With PBE, we obtain for a neutral missing fluorine atom (V_F) in a sheet of CdF2 (36-atom cell, F-rich growth conditions) a formation energy of 4.39 eV.

Calculations on a neutral Ti vacancy (site 1 of 3) in Ti8Si7Ge (C2/m) (32-atom cell, from the pure elements) with PBE (remark: doubtful: it includes the strain energy of another functional's geometry) yield a formation energy of 1.26 eV.

With PBEsol, we obtain for a neutral missing silicon atom (V_Si) (site 2 of 4) in ordered Sn0.2Si0.8C (P3m1) (pure-element reservoirs, 30-atom supercell) a formation energy of 7.53 eV.

Calculations on a neutral missing zinc atom (V_Zn) (site 3 of 5) in CdS6Zn5 (P3m1) (pure-element reservoirs, 48-atom supercell) with PBE+D3(BJ) (remark: doubtful: it includes the strain energy of another functional's geometry) yield a formation energy of 4.05 eV.

Calculations on a neutral missing aluminum atom (V_Al) (14-fold site) in Al8Fe4Y (I4/mmm) (pure-element reservoirs, 26-atom supercell) with PBEsol yield a formation energy of 2.56 eV.

With PET-OMat-S (machine-learned potential), we obtain for a neutral missing zirconium atom (V_Zr) (site 5 of 5) in ScZr (P3m1) (40-atom cell, Sc-rich growth conditions) a formation energy of 2.01 eV.

With r²SCAN, we obtain for neutral antisite tellurium on the germanium sublattice (Te_Ge) in a sheet of GeSb2Te4 (pure-element reservoirs, 28-atom supercell) (remark: doubtful: it includes the strain energy of another functional's geometry) a formation energy of 0.78 eV.

With LDA, we obtain for a neutral missing sulfur atom (V_S) in ordered MoS0.5Te1.5 (P3m1) (pure-element reservoirs, 24-atom supercell) (remark: doubtful: it includes the strain energy of another functional's geometry) a formation energy of 3.94 eV.

With r²SCAN, we obtain for a neutral P vacancy (8-fold site) in WP2 (C2/m) (36-atom cell, P-rich) a formation energy of 2.13 eV.

With MACE-MPA-0 (machine-learned potential), we obtain for a neutral missing nitrogen atom (V_N) in CN4Nb5 (I4/m) (pure-element reservoirs, 30-atom supercell) a formation energy of 1.09 eV.

With PET-OMat-S (machine-learned potential), we obtain for a neutral missing nitrogen atom (V_N) (site 5 of 8) in GeN4Si2 (Pm) (pure-element reservoirs, 28-atom supercell) a formation energy of 4.87 eV.

With LDA, we obtain for a neutral missing molybdenum atom (V_Mo) in MoN2Zr (P-6m2) (pure-element reservoirs, 32-atom supercell) (remark: doubtful: it includes the strain energy of another functional's geometry) a formation energy of 0.46 eV.